DFT results

Task: estimate the DFT-PBE result for AlYGa4Sc2N8 (No. 119).
Answer: hole mass (harmonic mean over directions) 1.369 m_e

Task: estimate the DFT (LDA) result for Al5In2AsP6 (No. 8).
Answer: hole mass (harmonic mean over directions) 0.421 m_e

Q: What does DFT (LDA) give for InBr3 (No. 12)?
A: The hole mass (harmonic mean over directions) is 1.514 m_e.

Q: What does PBE+D3(BJ) give for Sb4SSeTe4 (No. 8) (remark: doubtful: the gap is so narrow that the bands may be inverted)?
A: The hole mass (harmonic mean over directions) is 0.130 m_e.

Task: estimate the DFT-PBE result for B4PN3 (No. 215).
Answer: hole mass (harmonic mean over directions) 0.425 m_e, shear modulus (Hill average) 261.9 GPa, Young's modulus (Hill average) 596.9 GPa, highest zone-centre vibration of the computed cell 1152 cm⁻¹ and energy of mixing from BN and BP in the F-43m structure 484.4 meV/atom

Q: What does optB88-vdW give for RuLaSrBaO6 (No. 146) (remark: doubtful: the gap is so narrow that the bands may be inverted)?
A: The hole mass (harmonic mean over directions) is 3.165 m_e.

Q: What does revPBE give for SrPbTiSnO6 (F-43m) (remark: doubtful)?
A: The hole mass (harmonic mean over directions) is 1.404 m_e.

Q: What does DFT (LDA) give for Zn2Mg2SiGeO8 (No. 44)?
A: The hole mass (harmonic mean over directions) is 1.129 m_e.

Task: estimate the PBE+D3(BJ) result for a sheet of Hf2ZrS6 (C2/m) (2 layers).
Answer: hole mass (harmonic mean over directions) 0.261 m_e

Task: estimate the DFT-PBE result for ordered Ge0.25Si0.75O2 (No. 5).
Answer: hole mass (harmonic mean over directions) 2.237 m_e

Q: What does DFT-PBEsol give for ZrSiC2 (No. 160)?
A: The hole mass (harmonic mean over directions) is 0.757 m_e.

Task: estimate the DFT-PBEsol result for Zn2SnGeN4 (Pc).
Answer: hole mass (harmonic mean over directions) 0.321 m_e

Task: estimate the PBE+D3(BJ) result for a sheet of ordered In0.5Ga0.5Se (No. 164) (thickness 1 layer).
Answer: hole mass (harmonic mean over directions) 3.340 m_e

Task: estimate the DFT-PBE result for ZnMgAl4O8 (No. 216) (remark: doubtful).
Answer: hole mass (harmonic mean over directions) 1.066 m_e

Q: What does GLLB-SC give for a sheet of MoSeTe?
A: The hole mass (harmonic mean over directions) is 0.779 m_e.

Task: estimate the DFT-PBE result for Al6P3SbAs2 (No. 6).
Answer: hole mass (harmonic mean over directions) 0.302 m_e and energy of mixing from Al2PAs and Al2PSb in the Pm structure 12.45 meV/atom

Task: estimate the DFT-PBE result for Zn3CdMgS5 (No. 160).
Answer: hole mass (harmonic mean over directions) 0.546 m_e

Q: What does DFT-PBEsol give for AlGaSc3N5 (No. 107) (remark: doubtful: the gap is so narrow that the bands may be inverted)?
A: The hole mass (harmonic mean over directions) is 0.305 m_e.

Q: What does PBE+D3(BJ) give for In2Al3BN6 (No. 1)?
A: The hole mass (harmonic mean over directions) is 1.825 m_e.

Task: estimate the DFT (LDA) result for Sn2SiGeS4Se4 (No. 5).
Answer: hole mass (harmonic mean over directions) 0.660 m_e

Task: estimate the DFT-r2SCAN result for Rb4B4Se5S7 (P1).
Answer: hole mass (harmonic mean over directions) 1.322 m_e and energy of mixing from RbBSe3 and RbBS3 in the P21/c structure -6.110 meV/atom

Q: What does DFT (LDA) give for BaSr3Cl8 (Pm-3m)?
A: The hole mass (harmonic mean over directions) is 0.962 m_e, the shear modulus (Hill average) is 15.12 GPa, the Young's modulus (Hill average) is 40.69 GPa, the highest zone-centre vibration of the computed cell is 218.5 cm⁻¹, the energy of mixing from SrCl2 and BaCl2 in the Fm-3m structure is 5.929 meV/atom and the Poisson's ratio (Hill average) is 0.345.

Q: What does PBE+D3(BJ) give for a sheet of Sb4Se3Te3 (Pm) (2 layers)?
A: The hole mass (harmonic mean over directions) is 0.255 m_e.

Task: estimate the DFT (LDA) result for a sheet of SnPtS2Se2 (P2/m) (1 layer).
Answer: hole mass (harmonic mean over directions) 0.480 m_e